Simulation summary

At the r2SCAN+rVV10 level, Th3AsTe3 (P21/m) shows a bulk modulus K of 55 GPa.